Simulation summary

## barium magnesium zirconium selenide (BaMgZrSe4) (P4/nbm), (001) in-plane biaxial strain of +0.8%
PET-OMat-S (machine-learned potential) results
energy relative to the unstrained cell: 0.605 meV/atom
mean in-plane stress, positive in tension: 0.359 GPa

## Rh2O3(II)-type indium(III) oxide, -1.5% uniaxial deformation along [010]
PBEsol results
energy relative to the unstrained cell: 1.719 meV/atom
uniaxial stress, positive in tension: -2.920 GPa

## HgZnCdSe3 (Cc), +2% uniaxial strain along [010]
PBEsol results
energy relative to the unstrained cell: 1.668 meV/atom
uniaxial stress, positive in tension: 1.016 GPa

## ordered Si0.5Ge0.5 (Imm2), (001) in-plane biaxial strain of -1.6%
PET-OMat-S (machine-learned potential) results
energy relative to the unstrained cell: 5.074 meV/atom
mean in-plane stress, positive in tension: -2.213 GPa